| Crystal | Symmetry | Case | Method | Remark | Result |
|---|---|---|---|---|---|
| γ-InSe:Si (R3m) with 2% of In replaced by Si (3.4 × 10^20 cm^-3) | - | bulk layered crystal, periodic array of neutral dopants, site beside 3 Se and 1 In (in its layer's lower half, along z), at the undoped r2SCAN+rVV10 lattice, site symmetry 3m, no spin-orbit coupling | LAK on r2SCAN+rVV10 geometries | the same calculation in HSE06 missed its lab check; another form is close in energy, and other methods may prefer it; the sampled k-points may miss some valleys | conduction-electron optical mass m_opt 0.356 m_e; bare plasma energy 1.15 eV |
| amorphous Ga-Zn-O with Ga:Zn = 1:1 | - | O atom (bonded to 1 Ga and 2 Zn; 1.73 Å from the defect) at interstitial H (charge -1; as a hydroxyl; nearest metals Zn at 2.2 Å, Zn at 2.3 Å, Ga at 2.4 Å, Ga at 2.5 Å and Zn at 2.6 Å) | HSE06 on r2SCAN geometries | such values missed their lab check; a learned potential made the glass; metals trap two of the electrons; includes a lasting rearrangement of the glass | ¹⁷O quadrupolar coupling constant C_Q 5.89 MHz |
| amorphous InGaZnO4 generated with a cooling rate of 3 K/ps | - | O atom (bonded to 3 In; 3.28 Å from the defect) at an O vacancy holding one H (charge -1; as H on metal; the missing O was bonded to 1 In, 1 Ga and 1 Zn; nearest metals Ga at 1.6 Å, In at 1.9 Å, Zn at 1.9 Å, Ga at 3.2 Å and In at 3.5 Å) | r2SCAN meta-GGA | such values missed their lab check; a learned potential made the glass; metals trap two of the electrons, and in HSE06 such forms are almost never as stable as charge +1; includes a lasting rearrangement of the glass | ¹⁷O quadrupolar coupling constant C_Q 4.52 MHz; asymmetry parameter of the nuclear quadrupole interaction 0.56 |
| 4H-SiC | - | titanium–fluorine defect pair (Ti_Si–F_i), 4H polytype, charge 0, spin 1/2, on the quasi-cubic site of Si, about Cs symmetry, nucleus: Si with 4 C at 1.81 to 1.96 Å and 1 Ti at 2.58 Å, 2.58 Å from the atom with the most spin | r2SCAN on HSE06 geometries | this charge is never the stable one; rough, as it's sensitive to the k-mesh; the isotropic part lacks core polarization | isotropic part of the ²⁹Si hyperfine tensor -2.96 MHz; b(²⁹Si) (A∥ = a + 2b) -1.27 MHz |
| ZrAl | Cmcm | carbon–vacancy defect pair (C_i–Vac_Zr), in a hole beside the vacant site | DFT (PBEsol) | not checked against measurements | formation energy relative to that of another arrangement of the same pair -0.72 eV; E_f − E_f,min for C sites, Zr-rich limit bounded by zero native defect formation energy 3.31 eV; E_f − E_f,min for C sites, Al-rich limit bounded by zero native defect formation energy 2.17 eV; formation energy relative to the most stable C site, at the midpoint of the chemical potential range 2.74 eV |
| reaction Ta(CH3)3Cl2* + Al* → Ta(CH3)3Cl* + AlCl* on Al-terminated Al3Ta(110) precovered with 17.2 Al per nm² | - | 1.4 nm² cell | harmonic transition-state theory on rev-vdW-DF2 | this method missed its lab check on clean surfaces' barriers; a lower path, on which other bonds change too, may exist; may be too fast, as any rise to the separated fragments isn't counted | log10 of the forward rate constant in s⁻¹ at 200 °C, per site at unit coverages 5.6; log10 of the forward rate constant in s⁻¹ at 300 °C, per site at unit coverages 6.6; log10 of the forward rate constant in s⁻¹ at 400 °C, per site at unit coverages 7.3 |
| formation of SiF3(OP(O)(OH)2) and SiH3(CH3) from SiF3(CH2SiH3) and H3PO4 in water | - | undissociated molecules at 1 mol/L in pure water, no explicit solvent | PBE0-D3(BJ)/SMD//B3LYP-D4 | checked against only a few measurements | ΔG at 25 °C -52.3 kJ mol⁻¹ |
| gaseous Ir(hfac)(C2H4)2 | - | name: bis(ethylene)(hexafluoroacetylacetonato)iridium | binary-encounter-Bethe (BEB) theory on G0W0 levels//ωB97X-D3(BJ) | not checked against measurements | Maxwellian EII rate coefficient at kT_e = 2 eV 1.1e-15 m³/s; Maxwellian EII rate coefficient at kT_e = 3 eV 7.5e-15 m³/s; Maxwellian EII rate coefficient at kT_e = 5 eV 4.5e-14 m³/s; Maxwellian EII rate coefficient at kT_e = 10 eV 2.3e-13 m³/s |